Computed values

Crystal; Space group; observed; Theory; Result
ZrCo4Al(111) surface; No. 216; -; r2SCAN; surface energy 2.23 J/m²
LaIn3I6; P21/c; -; r2SCAN+rVV10; magnetic moment 0.00 μB per atom
SmBr3; No. 63; density 5.4 g/cm³ (rhombic); r2SCAN+rVV10; "density 5.56 g/cm³; energy above competing phases -235 meV/atom"
V8GaC4; P-3m1; -; r2SCAN; magnetic moment 0.00 μB per atom